Computed values

formula	symmetry	case	theory	CBM depth below vacuum [eV]
NaBeAs	P63/mmc	(11-20) surface, 7.6 Å film	HSEsol	2.8